Mo interstitial inside the layer of free-standing monolayer 2H-WS$_2$ was studied in HSE06 hybrid DFT (remark: the same atoms are lower as another defect; not checked against measurements), where its binding energy of the free neutral atom to the sheet (positive if bound) equals -0.04 eV.
Ag adatom on free-standing monolayer InSe was studied in rev-vdW-DF2 (remark: a carrier spreads over the cell; not checked against measurements), where its binding energy of the free neutral atom to the sheet (positive if bound) equals 1.02 eV.